Calculated properties

| Crystal | Space group | System | measured | Functional | Remark | Result |
|---|---|---|---|---|---|---|
| magnesium indium sulfide (MgIn2S4) | No. 227 | - | - | r²SCAN | doubtful: it includes the strain energy of another functional's geometry | formation energy -1.06 eV/atom |
| Hf3SnSe2S6 | - | neutral S vacancy (next to 2 Hf and 1 Sn) in a sheet, 36-atom cell | - | HSE06 | doubtful | ionization potential 6.27 eV |
| elemental silver (Ag) | - | (111) facet, 16.4 Å film | - | PBE+D3 | - | density of states within about 0.2 eV of the Fermi level 0.277 states/eV per atom |
| (001)-oriented Ni3Ru surface | No. 59 | 8.6 Å film | - | PBEsol | - | work function 5.01 eV |
| TaWS2Se2 | Pm | sheet, 1 layer | - | PBE+D3(BJ) | - | cleavage energy 0.58 J/m2 |
| GeBi2Te4 | R3m | sheet, 1 layer | - | HSE06 | doubtful | electron affinity 4.86 eV |
| (110)-oriented AgPAsI surface | No. 25 | 11.0 Å film | - | PBEsol | doubtful: the cells may differ in a second way, such as a distortion that only some of them made, so their differences needn't come from the stated change | density of states within about 0.2 eV of the Fermi level 0.186 states/eV per atom |
| LiSrIn3P4 | P-43m | - | - | PBE | - | theoretical widest gap near the Fermi level 0.485 eV; theoretical gap between filled and empty levels 0.485 eV |
| ilmenite cobalt metatitanate | - | Nb_Ti center, 1 in 8 | - | PBE | - | lattice constant a 5.080 Å; lattice constant c 14.07 Å; mean distance from the doped site to its 6 nearest neighbours 2.016 Å; change in volume per atom 1.188 % |
| (010)-oriented InY4N5 surface | No. 71 | 4.8 Å film | - | PBEsol | - | surface energy 0.99 J/m2 |
| WMo2 | I4/mmm | (001) surface, 9.4 Å film | - | LDA | - | work function 4.20 eV |
| TiBaSe2H2 | No. 25 | Bi_Se center (6-fold site), 1 in 8 | - | PBE | doubtful | net spin moment of the cell 0.169 μB; largest spin moment on one atom 0.037 μB |
| (001)-oriented CuBa2O3 surface | No. 71 | 12.9 Å film | - | PBEsol | - | mean distance to the nearest neighbour 2.181 Å; distance between the film's outermost nuclei 10.29 Å; shortest distance between two atoms 1.890 Å |
| (11-20)-oriented ZnCdO2 surface | No. 156 | 10.1 Å film | - | PBEsol+D3(BJ) | doubtful: it includes the strain energy of another functional's geometry | surface energy 1.00 J/m2 |
| (110)-oriented Ga2InP3 surface | No. 36 | 11.6 Å film | - | PBEsol | - | surface energy 0.68 J/m2 |
| WSSe | No. 160 | sheet, 3 layers | - | LAK | doubtful | electron affinity 3.16 eV |
| Bi4SSe5 | No. 12 | - | - | LDA | - | volume 26.8 Å³/atom |
| thorium (Th) | No. 225 | - | a = 5.086 Å (α, fcc, 298 K), density 11.71 g/cm³ (293 K) | r²SCAN | - | lattice constant a 5.040 Å; density 12.04 g/cm³; mean distance to the nearest neighbour 3.564 Å; mean distance from Th to its 12 nearest neighbours 3.564 Å |
| Sc4YN5 | No. 12 | C_N center (next to 6 Sc), 1 in 15 | - | r²SCAN | doubtful: the moment doesn't fit the electron count, so bands are partly filled on this k-mesh | theoretical widest gap near the Fermi level 0.297 eV; theoretical gap between filled and empty levels 0.000 eV |
| breithauptite (nickel antimonide) | - | (11-20) facet, 7.8 Å film | - | PBEsol | - | mean distance to the nearest neighbour 2.507 Å; distance between the film's outermost nuclei 5.961 Å; shortest distance between two atoms 2.473 Å |
| (0001)-oriented δ-Al3Pd2 surface | - | 20.9 Å film | - | EAM (force field) | - | surface energy 0.88 J/m2 |
| In2PAs | P3m1 | (11-20) surface, 8.6 Å film | - | MACE-MPA-0+D3(BJ) (machine-learned potential) | - | surface energy 0.65 J/m2 |
| Al3InO6 | No. 146 | Cd_Al center (site 2 of 3), 1 in 12 | - | PBE+D3(BJ) | - | net spin moment of the cell 1 μB; largest spin moment on one atom 0.085 μB |
| willemite-II silicon nitride | No. 220 | C_N center, 1 in 16 | - | rSCAN | doubtful: it includes the strain energy of another functional's geometry | substitution energy 3.23 eV |
| In3YO6 | No. 6 | - | - | PBEsol | doubtful: the cell and its end members may not have kept one structure | energy of mixing from Y2O3 and In2O3 in the P21/m structure 2.290 meV/atom |
| (100)-oriented ramsdellite manganese dioxide surface | - | 9.0 Å film | - | r²SCAN | not the ground state | largest spin moment on one atom 2.461 μB |
| TiTa2VO8 | P2/m | - | - | PBEsol | - | magnetic moment 0.21 μB/atom |
| (11-20)-oriented RbCsF2 surface | No. 166 | 4.2 Å film | - | PET-OMAD-S (machine-learned potential) | - | surface energy 0.23 J/m2 |
| SrPd3O4 | Pm-3n | - | - | vdW-DF-cx | - | density of states within about 0.4 eV of the Fermi level 0.227 states/eV per atom |
| YInSi2O7 | C2 | - | - | GW (G0W0 from PBE) | - | theoretical band gap 5.85 eV |
| (11-20)-oriented Si2CGe surface | No. 160 | 10.0 Å film | - | r²SCAN | doubtful: it includes the strain energy of another functional's geometry | surface energy 0.40 J/m2 |
| zinc metasilicate (ZnSiO3) | No. 44 | neutral V_O center (site 1 of 4), 30-atom cell, from the pure elements | - | PBEsol | - | formation energy 5.32 eV |